compound  system  functional  remark  result
amorphous Ga-Zn oxide (Ga:Zn = 5:1)  Zn atom (bonded to 4 O at 1.91 to 2.06 Å), defect-free, quenched sample 2  HSE06 on r2SCAN geometries  such values missed their lab check; a learned potential made the glass  ⁶⁷Zn C_Q -25.9 MHz
free-standing (110) film of 8 cation layers cut from zinc blende (F-43m) GaN  indexed on a 4.5 × 4.5 × 4.5 Å cell, bare  HSE06 on r2SCAN+rVV10 geometries  not checked against measurements  surface energy per unit area (mean of both faces) 1.93 J/m2; energy relative to bulk wurtzite (P63mc) 449.7 meV per cation; energy of the crystal that it was cut from relative to the bulk wurtzite (P63mc) phase 18.1 meV per cation; absolute value of the vacuum-level discontinuity across the film 0.00 eV